Computed values

crystal	symmetry	theory	ΔE for Te(s) release [eV per atom]
SmAsTe	Pnma, No. 62	DFT-r2SCAN	0.61